According to EAM (force field), Cu2PtNi5Co4 (I4/mmm, No. 139) has a shear modulus (Hill average) of 68.38 GPa, a Young's modulus (Hill average) of 180.7 GPa, a highest zone-centre vibration of the computed cell of 303.2 cm⁻¹, an energy of mixing from Co2Pt3Cu and Co2Ni3Cu in the P4/mmm structure of -13.77 meV/atom, a Poisson's ratio (Hill average) of 0.321 and a longitudinal speed of sound in a polycrystal of 5.002 km/s. At the PET-OMAD-S (machine-learned potential) level, PbBa2SrTeSe3 (Pm, No. 6) shows a shear modulus (Hill average) of 20.90 GPa, a Young's modulus (Hill average) of 53.23 GPa, a Poisson's ratio (Hill average) of 0.273, a longitudinal speed of sound in a polycrystal of 3.415 km/s, a transverse speed of sound in a polycrystal of 1.907 km/s and an elastic Debye temperature of 195.6 K. At the MACE-MPA-0+D3(BJ) (machine-learned potential) level, AgSrAsO4 (Cmcm, No. 63) shows a shear modulus (Hill average) of 24.17 GPa, a Young's modulus (Hill average) of 65.85 GPa, a Poisson's ratio (Hill average) of 0.362, a longitudinal speed of sound in a polycrystal of 4.667 km/s, a transverse speed of sound in a polycrystal of 2.169 km/s and an elastic Debye temperature of 292.1 K. At the PBEsol level, InPS (P21/m, No. 11) shows a shear modulus (Hill average) of 33.67 GPa, a Young's modulus (Hill average) of 86.67 GPa, a Poisson's ratio (Hill average) of 0.287, a longitudinal speed of sound in a polycrystal of 4.780 km/s, a transverse speed of sound in a polycrystal of 2.612 km/s and an elastic Debye temperature of 319.8 K. At the PET-OMat-S (machine-learned potential) level, PdCo3N (Pm-3m, No. 221) shows a shear modulus (Hill average) of 87.71 GPa, a Young's modulus (Hill average) of 229.6 GPa, an elastic constant C11 of 331.6 GPa, an elastic constant C12 of 134.1 GPa, an elastic constant C44 of 81.05 GPa and a Poisson's ratio (Hill average) of 0.309. According to PET-OMat-S (machine-learned potential), Co3Ta4 (P6/mmm, No. 191) has a shear modulus (Hill average) of 91.56 GPa, a Young's modulus (Hill average) of 238.9 GPa, an elastic constant C11 of 359.5 GPa, an elastic constant C12 of 123.8 GPa, an elastic constant C13 of 114.6 GPa and an elastic constant C33 of 409.6 GPa. According to PET-OMAD-S (machine-learned potential), NbTa2 (I4/mmm, No. 139) has a shear modulus (Hill average) of 21.89 GPa, a Young's modulus (Hill average) of 62.89 GPa, an elastic constant C11 of 194.0 GPa, an elastic constant C12 of 150.4 GPa, an elastic constant C13 of 150.1 GPa and an elastic constant C33 of 196.4 GPa. According to PBEsol, K5H4Cl (Immm) has a shear modulus (Hill average) of 10.50 GPa, a Young's modulus (Hill average) of 25.60 GPa, a Poisson's ratio (Hill average) of 0.219, a longitudinal speed of sound in a polycrystal of 4.261 km/s and a transverse speed of sound in a polycrystal of 2.555 km/s.